DFT results

crystal & symmetry & method & remark & maximum zone-center phonon frequency (no LO-TO splitting) [1/cm] \\
\hline
Ba2TiCuN & P4/mmm & PBEsol & without LO-TO splitting & 378 \\